Simulation summary

AgGaSnS4 (I-4) | HSE06 | theoretical bandgap energy: 2.6 eV
Ba₂AgPO₆ (I4/m, tetragonal) | r²SCAN | theoretical bandgap energy: 0.2 eV